First-principles data

Task: estimate the sX-LDA result for BeZn2Se3 [P3m1].
Answer: calculated minimum vertical band gap 2.857 eV

Q: What does SOGGA give for IrCu₃ [I4/mmm, No. 139]?
A: The density of states within about 0.2 eV of the Fermi energy is 0.798 states/eV per atom, the mean Fermi velocity ⟨v_F⟩ is 2.397 10⁵ m/s, the directionally averaged bare plasma frequency is 3.469 eV, the unscreened plasma energy in the basal plane is 3.834 eV, the Drude plasma energy ħω_p along the c axis is 2.588 eV and the direction-averaged ρλ is 12.37 10⁻¹⁶ Ω m².